DFT results

TaGaC (P4/nmm) by r2SCAN => formation energy -0.2 eV/atom
superfluorous phase B (Mg10Si3O14F4) by r2SCAN => formation energy -3.2 eV/atom
Al2AsSe5 (P21/c), no spin by r2SCAN+rVV10 => formation energy -0.6 eV/atom
Mo11Si5 (Fmm2), spin-restricted by r2SCAN => formation energy -0.3 eV/atom